Simulation summary

Compound	System	Theory	Remark	Result
interstitial O in amorphous InGaZnO4 (cooled at 3 K/ps)	charge 0, as a peroxide ion, with O bonded to Ga at 1.92 Å, In at 2.22 Å, and O bonded to Ga at 1.94 Å, In at 2.14 Å	r2SCAN	a learned potential made the glass	O-O bond length 1.449 Å; highest harmonic wavenumber of the defect's atoms, with the host held 956 cm-1; mean Bader charge of that O -0.70 e
methylated amorphous SiO2 (a model of SiOCH), with 2.8 Si-CH3 and 1.4 OH per nm², carrying the product of O-H* + MoOCl4 → O-MoOCl3* + HCl	reaction MoOCl3* + H2 → MoHOCl2* + HCl, 1.45 nm² cell, gas at 10 Pa	transition-state theory on optB88-vdW//r²SCAN+rVV10	not checked against measurements; one patch of a glass that a learned potential made; the reference surface relaxed to a lower form; the slab may have a lower form	Arrhenius activation energy of the reaction from the adsorbed state (250 °C) 1.26 eV; log10 of the rate constant of the reaction from the adsorbed state in s⁻¹ (250 °C) -2.3; log10 of the reverse rate constant in s⁻¹ (250 °C) 6.9; Arrhenius activation energy of desorption of the gaseous product (250 °C) 0.16 eV; log10 of the rate constant of desorption of the gaseous product in s⁻¹ (250 °C) 12.7; log10 of the reaction probability per collision (250 °C) -14.5